| formula | space group | system | theory | result |
|---|---|---|---|---|
| SrAsH | P21/m | +1.6% biaxial strain in the (010) plane | HSE | theoretical smallest direct gap 1.406 eV; energy relative to the unstrained cell 2.286 meV/atom; mean in-plane stress, positive in tension 0.997 GPa |
| Li8SF6 | R-3 | - | B3LYP+SOC | theoretical smallest direct gap 6.475 eV |
| CsBrF2 | R-3m | +0.75% (0001) biaxial strain | RS-DDH | theoretical smallest direct gap 6.932 eV |
| SnYCsCl6 | P312 | - | DD-RSH-CAM | theoretical smallest direct gap 6.593 eV |
| ScHgRbF6 | P312 | under uniaxial strain of +2.4% in the [11-20] direction | SOGGA11-X | theoretical smallest direct gap 7.697 eV |
| Al3GaAs3P | R3m | - | GGA-PBEsol | theoretical smallest direct gap 1.264 eV |
| ZnAl2O4 spinel | Fd-3m | -3% biaxial strain in the (110) plane | DFT-LDA | theoretical smallest direct gap 4.082 eV |
| Tl2GeClBr3 | Immm | - | r²SCAN | theoretical smallest direct gap 1.240 eV |
| Ca4MgTe5 | Immm | +2% biaxial strain in the (001) plane | GGA-PBEsol | theoretical smallest direct gap 1.708 eV |
| ZrGeO4 | Cmmm | under biaxial strain of +1.5% in the (001) plane, other dimensions fixed | r2SCANh | theoretical smallest direct gap 2.786 eV |
| Ag3LiCs2F6 | C2 | - | MS0 | theoretical smallest direct gap 1.705 eV |
| NbScMg2O6 | Fm-3m | - | HSE | theoretical smallest direct gap 2.449 eV |